First-principles data

Within r2SCAN+rVV10, PtVS4 in P1 is found to have a net magnetization of 0.00 Bohr magnetons per atom.
BiPdTe in Pmn21 was studied in r2SCAN+rVV10, where its reflectivity for light of wavelength 450 nm equals 58 %, its reflectivity for light of wavelength 550 nm equals 60 %, its reflectivity for light of wavelength 633 nm equals 57 % and its reflectivity for light of wavelength 650 nm equals 58 %.
Bi2InS4 in Pbam was studied in r2SCAN, where its PDOS(EF) of bismuth 6s orbitals per eV per atom of Bi equals 0.010, its PDOS(EF) of bismuth 6p orbitals per eV per atom of Bi equals 0.79, its PDOS(EF) of indium 5s orbitals per eV per atom of In equals 0.19, its PDOS(EF) of indium 5p orbitals per eV per atom of In equals 0.072 and its PDOS(EF) of sulfur 3p orbitals per eV per atom of S equals 0.20.
Ba2Pd6SnP in R-3m was studied in r2SCAN, where its PDOS(EF) of barium 5d orbitals per eV per atom of Ba equals 0.33, its PDOS(EF) of palladium 4d orbitals per eV per atom of Pd equals 0.26, its PDOS(EF) of tin 5s orbitals per eV per atom of Sn equals 0.021, its PDOS(EF) of tin 5p orbitals per eV per atom of Sn equals 0.99 and its PDOS(EF) of phosphorus 3p orbitals per eV per atom of P equals 0.24.